Calculated properties

DFT (r2SCAN) predicts that ZrTi2Ta2N5 (R3m) has a density of states within about 0.2 eV of the Fermi level of 0.410 states/eV per atom.

DFT-PBEsol predicts that ordered Zr0.5Ti0.5N (C2/m, no. 12) (-4.5% uniaxial strain along [001]) has a volume of 10 Å³/atom.

DFT-PBE predicts that MoCo2 (Fd-3m, no. 227) (on the lattice of TiCo2) (remark: doubtful) has a spin polarisation near the Fermi level of -39.37 % and a largest spin moment on one atom of 0.891 μB.

MACE-MPA-0 (machine-learned potential) gives Fe2Co4InSb (R-3m) a bulk modulus of 181 GPa.